Computed values

1. Au₈Ba₂Bi₃Sb (Pm, no. 6): DFT (PBEsol) electronic density of states near the Fermi level (within about 0.4 eV) 0.321 states/eV per atom
2. V₃Pt₅ (P2/m, no. 10), in the Mn₃Pt₅ lattice: DFT (PBEsol) electronic density of states near the Fermi level (within about 0.4 eV) 1.167 states/eV per atom
3. MnZn₁₂ (Im3̄, no. 204): mBEEF electronic density of states near the Fermi level (within about 0.4 eV) 0.356 states/eV per atom, spin polarization around the Fermi energy -11.38 %, maximum local spin moment 3.616 Bohr magnetons
4. Mn2Fe2PtNi3 (C2/m): DFT (r2SCAN) electronic density of states near the Fermi level (within about 0.4 eV) 0.624 states/eV per atom, maximum local spin moment 3.807 Bohr magnetons
5. Ir2Pb (Pnma), on the lattice of Ir2Sn: DFT (r2SCAN) electronic density of states near the Fermi level (within about 0.4 eV) 0.514 states/eV per atom, G_Hill 77.06 GPa, isotropic Young's modulus in the Voigt–Reuss–Hill (VRH) scheme 211.8 GPa, ν_H 0.374, longitudinal wave velocity of the polycrystalline aggregate 4.338 km s⁻¹, speed of sound (shear waves, polycrystal) 1.943 km s⁻¹
6. Au₂InSn (Cm, no. 8): BEEF-vdW electronic density of states near the Fermi level (within about 0.4 eV) 0.407 states/eV per atom
7. Pb2CdSnTe4 (Cccm), -0.8% uniaxial strain along [100]: hybrid DFT (HSE06) electronic density of states near the Fermi level (within about 0.4 eV) 0.039 states/eV per atom
8. Mg₆WO₈ (Fm3̄m, no. 225): DFT (r2SCAN) electronic density of states near the Fermi level (within about 0.4 eV) 0.480 states/eV per atom, G_Hill 97.14 GPa, isotropic Young's modulus in the Voigt–Reuss–Hill (VRH) scheme 238.4 GPa, single-crystal elastic constant C11 247.5 GPa, single-crystal elastic constant C12 94.70 GPa, single-crystal elastic constant C44 114.1 GPa
9. NbGeC₂ (P3m1, no. 156), under biaxial strain of +2% in the (0001) plane: DFT (LDA) electronic density of states near the Fermi level (within about 0.4 eV) 0.322 states/eV per atom, energy relative to the unstrained structure 10.57 meV/atom, average of the two in-plane principal stresses (tension taken as positive) 7.258 GPa
10. Sn5S6Te4 (P3m1), -1.6% biaxial strain in the (0001) plane: HSE06+D3(BJ) electronic density of states near the Fermi level (within about 0.4 eV) 0.206 states/eV per atom
11. HfZrTaNbSn₂ (Ama2, no. 40): BLYP electronic density of states near the Fermi level (within about 0.4 eV) 0.616 states/eV per atom
12. MgPt₂Si₂ (Cmcm, no. 63): r2SCAN-L electronic density of states near the Fermi level (within about 0.4 eV) 0.260 states/eV per atom